DFT results

With LAK on r2SCAN geometries, we obtain for an O atom (bonded to 4 In; to 3 In without the defect; 2.67 Å from the defect) at an O vacancy holding two H (charge 0; as two H on metals; the missing O was bonded to 4 In; nearest metals In at 2.1 Å, In at 2.2 Å, In at 2.3 Å, In at 2.3 Å and In at 3.4 Å) in amorphous mixed oxide of indium, gallium and zinc in the atomic proportions 10:1:1 (remark: such values missed their lab check; a learned potential made the glass) a C_Q(¹⁷O) of 2.45 MHz.
With rev-vdW-DF2//r2SCAN+rVV10, we obtain for SiH4 adsorbed on diamond(111), with one H on each top C atom (coverage 1.14 per nm², intact) (remark: not checked against measurements) an electronic adsorption energy ΔE_ads, exothermic negative of -0.16 eV.
Calculations on an O atom (of a hydroxyl; neighbours Zn at 1.94 Å (which has 4 O), In at 2.06 Å (5 O); H at 0.979 Å; 0.98 Å from the defect) at interstitial H (charge +1; as a hydroxyl; nearest metals Zn at 2.5 Å, Zn at 2.5 Å, Zn at 2.5 Å, In at 2.6 Å and In at 2.7 Å) in amorphous In-Ga-Zn oxide (In:Ga:Zn = 2:1:2) with HSE06 ΔSCF on r2SCAN geometries (remark: a learned potential made the glass; the structure isn't a minimum in HSE06; without the cell's charged background, about 0.2 eV higher per unit of positive charge) yield an O 1s core-level binding energy shift relative to the O average in the defect-free film of 0.79 eV.
Calculations on the etch step (*Si)2(*SiH)SiH + H2(g) → (*Si)2SiH2 + *SiH2 (H2 breaking the Si-Si dimer bond) on Si(100)-(2×1) slab fully H-capped at the dimers, one H per dimer atom (1.18 nm² slab cell) with ωB97M-V//r2SCAN+rVV10 (remark: r2SCAN+rVV10 missed its lab check on barriers) yield an Ea from the adsorbed state of 2.70 eV, an energy of the TS referenced to the separated reactants of 2.64 eV, a reverse barrier of 2.98 eV and an Ea,overall (largest rise from any state to a later one) of 2.70 eV.
Calculations on the reaction MoO(NH2)(OH)* → MoO(H2O)(NH)* on Mo/N-terminated β-Mo2N(001) with rev-vdW-DF2 (remark: this method missed its lab check) yield an activation energy from the adsorbed reactant of 1.32 eV.
Calculations on Cr on Ga's site in wurtzite GaN (space group P63mc) (in its lowest form at each charge) with HSE06 (remark: not checked against measurements) yield a thermodynamic transition level ε(0/-1) relative to the valence band maximum at a hydrostatic volumetric strain of -1.5% of 3.097 eV, a thermodynamic transition level ε(0/-1) relative to the valence band maximum at a hydrostatic volumetric strain of +1.5% of 2.980 eV, an ε(0/-1) − E_VBM at -2% biaxial (001) strain of 3.074 eV, an ε(0/-1) − E_VBM at +2% biaxial (001) strain of 2.835 eV, a defect level E(0/-1) − Ev in the most stable orientation, uniaxially stressed along [100] to -1% strain of 3.032 eV and a defect level E(0/-1) − Ev in the most stable orientation, uniaxially stressed along [100] to +1% strain of 3.020 eV.
Calculations on Y on Re's site at the I2 stacking fault on (0001) in Re (space group P63/mmc) with r2SCAN yield an yttrium Bader net charge at the nearest site to the fault plane of 1.49 e, a nearest-neighbour distance of Y at the site closest to the fault plane of 2.885 Å, a Bader charge of Y far from the fault of 1.44 e, an Y nearest-neighbour distance far from the fault plane of 2.859 Å and a ΔV_rel at a site remote from the fault plane of 10.1 Å3.
Calculations on Al-substituted anatase TiO2 with 2 Al on the Ti sublattice and 1 vacancy on the O sublattice per 8 f.u. (lowest arrangement found, (001) film at -2% biaxial strain, space group P1, the ideal anatase cell's axes a ≤ b) with r2SCAN+rVV10 (remark: not checked against measurements; the anatase cell is partly reconstructed; functionals give different forms of the anatase cell) yield an a-axis length of 3.336 Å, a unit-cell dimension b of 3.550 Å, a lattice parameter c of 10.421 Å, a volume per f.u. of 29.47 Å3 and a greatest deviation of any interaxial angle from 90° of 16.1 degrees.